Simulation summary

| compound | system | theory | remark | result |
|---|---|---|---|---|
| near-interface O vacancy in HfO2/Si(001) | lower Si(001)/a-HfO2 interface (interface 2), 6.6 Å into the a-HfO2, site bonded to 3 Hf | DFT-HSE06 | one site in one model; a lower structure may be missing; this method missed its lab check | effective correlation energy U (charge +1) -0.29 eV |
| N on O's site in amorphous In-Ga-Zn oxide (In:Ga:Zn = 3:1:2) | at an O site originally bonded to In at 2.08 Å, In at 2.09 Å, In at 2.12 Å | DD-PBE0 | a learned potential made the glass; not checked against measurements, and a related check on crystals missed; a single hole may be bound too weakly; one site in one model | effective correlation energy U 0.77 eV |